Crystal; Space group; System; Theory; Remark; Result
pentatungsten trisilicide (W5Si3); I4/mcm; Si(W) center, 4-fold Wyckoff position with -42m site symmetry; RPBE + dilute-defect thermodynamics; not checked against measurements; "apparent activation energy of defect formation at 300 °C in the perfectly stoichiometric compound 1.56 eV; effective formation energy at 300 °C with 0.2 at.% excess Si 0.61 eV; effective formation energy at 300 °C with 0.2 at.% excess W 1.92 eV"
amorphous 1:2:1 indium-gallium-zinc oxide; -; "Ga atom (bonded to 4 O; 2.53 Å from the defect) at interstitial H (charge -1; as a hydroxyl; nearest metals Ga at 2.5 Å, Ga at 2.6 Å, Ga at 2.6 Å, In at 2.7 Å and Ga at 3.4 Å)"; LAK on r²SCAN geometries; "such values missed their lab check; a learned potential made the glass; metals trap two of the electrons, and in HSE06 such forms are almost never as stable as charge +1; includes a lasting rearrangement of the glass"; nuclear quadrupole coupling constant C_Q of ⁷¹Ga -16.2 MHz
gas-phase reaction Al(C2H5)Br2 → AlHBr2 + C2H4; -; -; PBE0-D3(BJ); -; "modulus of the imaginary harmonic frequency of the transition structure 661 1/cm; transition-state C–H bond length for the bond being broken 1.742 Å; transition-state Al–C bond length for the bond being broken 2.098 Å; aluminum-hydrogen distance in the activated complex (bond being formed) 1.651 Å"
Ti2N; P42/mnm; interstitial C, most stable site, C taken from diamond; RPBE on rescaled r²SCAN geometries; "not checked against measurements; the lowest interstitial has a host atom off its site, which may take a high barrier to reach; in the undisturbed crystal it would dissolve less, bind to vacancies much more strongly and perhaps move faster"; solution energy without ZPE correction -0.41 eV
the gas-phase ion-pair formation e⁻ + GaH3(AsH3) → GaH2(AsH3)⁺ + H⁻ + e⁻; -; -; ωB97M-V//ωB97X-D3(BJ); not checked against measurements; thermochemical onset at 0 K 8.61 eV
BEt3 adsorbed on hydroxylated α-Al2O3(0001), with 15.3 bridging OH per nm²; -; molecular adsorption, coverage 0.73 nm⁻²; r²SCAN+rVV10; -; closest-contact distance between adsorbate C and surface H atoms not bonded to each other 2.44 Å
process CHCl3(g) + e⁻ → CHCl2(g) + Cl⁺(g) + 2e⁻; -; -; ωB97M-V//ωB97X-D3(BJ); -; thermochemical onset at 0 K 16.15 eV
Si(100)-(2×1) with every dimer capped by one OH and one H, the OH groups aligned on one side of the row; -; F atom (bonded to Si of the surface) of reacted NF3 (split into N (on Si) and 3 × F (on Si)), at a coverage of 0.85/nm²; r²SCAN+rVV10; other products may be lower; "length of the F-Si bond to the substrate 1.61 Å; height z (z = 0 at the top heavy atom of the adsorbate-free surface) 0.4 Å"
bare TiN(100) versus amorphous Al2O3 with 7.2 OH per nm²; -; "initial uptake of bis(ethylbenzene)molybdenum after the inhibitor acetic acid (100 Pa; a layer with a one-molecule gap in each cell wherever it stays), precursor at 10 Pa"; transition-state theory on optB88-vdW//r²SCAN+rVV10 (no better than guessing on published processes); "r2SCAN+rVV10 missed its lab check on sticking probabilities; first steps on ideal surfaces, not a film's selectivity; one patch of a glass that a learned potential made; the slab has a lower form; this approach missed its lab check on selectivity; uptake on Al2O3 is rough; uptake on TiN(100) is rough"; "orders of magnitude in uptake-rate ratio, TiN(100) over Al2O3, at 150 °C -10.8; orders of magnitude in uptake-rate ratio, TiN(100) over Al2O3, at 250 °C -9.1; orders of magnitude in uptake-rate ratio, TiN(100) over Al2O3, at 350 °C -7.9"
Ag in place of one Ir atom 2.2 Å below the stepped Ir(211) surface; -; -; rev-vdW-DF2; this method missed its lab check on pure metals; "formation energy of substitutional Ag on the Ir site (referenced to the elemental solids) 1.22 eV; energy of the impurity at this site relative to the same kind of site 4.6 Å deep (negative means more stable here) -0.33 eV"
2H-stacked MoSe2 (P63/mmc) in which phosphorus substitutes for 1.56% of the selenium atoms (impurity density 5.0×10²⁰ cm⁻³); -; ordered uncharged dopants in a bulk layered crystal, r2SCAN+rVV10-optimized lattice of the undoped material, spin-orbit effects ignored; TASK on r²SCAN+rVV10 geometries; the same calculation in HSE06 missed its lab check; "optical hole mass with E_F shifted rigidly in the undoped host bands to give the same hole count 0.947 m₀; unscreened ħω_p (undoped host, rigid bands, same hole concentration) 0.857 eV"
gaseous SnH2(NH2); -; name: amidodihydridotin; ωB97M-V without VV10//ωB97X-D3(BJ); not checked against measurements; mean static electronic polarisability 8.50 Å³